According to LC-ωPBE-D3(BJ)/SMD//B3LYP-D4 with no outer waters, the reaction of [La(H3SiO4)(H2O)7]²⁺ with H3SiO4⁻ in water to give [La(H3SiO4)2(H2O)6]⁺ and H2O (ligand, in any protonation state: silicate) (remark: the same calculation in ωB97M-V/SMD missed its lab check; the method's mean absolute error on like measurements is 10.4 log units) has a log10 of the complex formation constant at 25 °C of 8.5. According to PBE0-D3(BJ)/SMD//B3LYP-D4 with 12 explicit outer waters, the ligand exchange reaction [Sn(C2H8NO)(OH)(H2O)2]²⁺ + C2H7NO → [Sn(C2H8NO)2(OH)2]²⁺ + H2O in water (ligand, in any protonation state: ethanolamine) (remark: the same calculation in ωB97M-V/SMD missed its lab check; the method's mean absolute error on like measurements is 3.3 log units) has a log10 of the complex formation constant at 25 °C of 0.9. According to ωB97M-V/SMD//B3LYP-D4 with no outer waters, aqueous complex formation ([Zn(H2O)6]^2+ + C7H3NO4^2- = [Zn(C7H3NO4)(H2O)4] + 2 H2O) (ligand, in any protonation state: dipicolinate) (remark: this method missed its lab check; the method's mean absolute error on like measurements is 9.3 log units) has a log10 of the complex formation constant at 25 °C of 15.0 and a standard Gibbs free energy change for the reaction at 25 °C of -85.8 kJ/mol. According to ωB97M-V/SMD//B3LYP-D4 with no outer waters, the complexation reaction [Ti(H2O)6]³⁺ + C2H6O7P2²⁻ = [Ti(C2H6O7P2)(H2O)4]⁺ + 2 H2O in water (ligand, in any protonation state: 1-hydroxyethane-1,1-diphosphonate) (remark: this method missed its lab check; the method's mean absolute error on like measurements is 9.3 log units) has a log10 of the complex formation constant at 25 °C of 23.8 and a standard Gibbs free energy change for the reaction at 25 °C of -136.1 kJ/mol. At the LC-ωPBE-D3(BJ)/SMD//B3LYP-D4 with no outer waters level, the complex formation step C3H4N2 + [Au(C3H4N2)(H2O)3]³⁺ ⇌ [Au(C3H4N2)2(H2O)2]³⁺ + H2O in aqueous medium (ligand, in any protonation state: pyrazole) (remark: the same calculation in ωB97M-V/SMD missed its lab check; the method's mean absolute error on like measurements is 10.4 log units) shows a log10 of the complex formation constant at 25 °C of 16.1. At the PBE0-D3(BJ)/SMD//B3LYP-D4 with 12 explicit outer waters level, the complex formation step NH3 + [Rh(NH3)3(H2O)3]³⁺ ⇌ [Rh(NH3)4(H2O)2]³⁺ + H2O in aqueous medium (remark: the same calculation in ωB97M-V/SMD missed its lab check; the method's mean absolute error on like measurements is 3.3 log units) shows a log10 of the complex formation constant at 25 °C of 10.2. At the PBE0-D3(BJ)/SMD//B3LYP-D4 with 12 explicit outer waters level, the reaction of [Ba(H2O)9]²⁺ with NO3⁻ in water to give [Ba(NO3)(H2O)8]⁺ and H2O (ligand, in any protonation state: nitrate) (remark: the same calculation in ωB97M-V/SMD missed its lab check; the method's mean absolute error on like measurements is 3.3 log units) shows a log10 of the complex formation constant at 25 °C of 4.5. According to PBE0-D3(BJ)/SMD//B3LYP-D4 with no outer waters, the aqueous reaction [Ag(C2O4)(H2O)2]⁻ + C2O4²⁻ → [Ag(C2O4)2]³⁻ + 2 H2O (ligand, in any protonation state: oxalate) (remark: the same calculation in ωB97M-V/SMD missed its lab check; the method's mean absolute error on like measurements is 10.0 log units) has a log10 of the complex formation constant at 25 °C of 4.1. According to ωB97M-V/SMD//B3LYP-D4 with no outer waters, the aqueous equilibrium [Ba(H2O)9]²⁺ + C10H12N2O8⁴⁻ ⇌ [Ba(C10H12N2O8)(H2O)2]²⁻ + 7 H2O (ligand, in any protonation state: ethylenediaminetetraacetate) (remark: this method missed its lab check; the method's mean absolute error on like measurements is 9.3 log units) has a log10 of the complex formation constant at 25 °C of 25.5 and a standard Gibbs free energy change for the reaction at 25 °C of -145.4 kJ/mol. At the PBE0-D3(BJ)/SMD//B3LYP-D4 with 12 explicit outer waters level, the aqueous equilibrium [Fe(C2H3O2)2(H2O)4]⁺ + C2H3O2⁻ ⇌ [Fe(C2H3O2)3(H2O)3] + H2O (ligand, in any protonation state: acetate) (remark: the same calculation in ωB97M-V/SMD missed its lab check; the method's mean absolute error on like measurements is 3.3 log units) shows a log10 of the complex formation constant at 25 °C of 3.5. According to PBE0-D3(BJ)/SMD//B3LYP-D4 with 12 explicit outer waters, the aqueous equilibrium [Ni(C6H5N3)(H2O)5]²⁺ + C6H5N3 ⇌ [Ni(C6H5N3)2(H2O)4]²⁺ + H2O (ligand, in any protonation state: benzotriazole) (remark: the same calculation in ωB97M-V/SMD missed its lab check; the method's mean absolute error on like measurements is 3.3 log units) has a log10 of the complex formation constant at 25 °C of 2.2. At the ωB97M-V/SMD//B3LYP-D4 with 12 explicit outer waters plus a DLPNO-CCSD(T) correction found without them level, [Sn(H2PO4)(H2O)4]⁺(aq) + H2PO4⁻(aq) ⇌ [Sn(H2PO4)2(H2O)](aq) + 3 H2O (ligand, in any protonation state: phosphate) (remark: the same calculation in ωB97M-V/SMD missed its lab check; the method's mean absolute error on like measurements is 2.3 log units) shows a log10 of the complex formation constant at 25 °C of 1.7.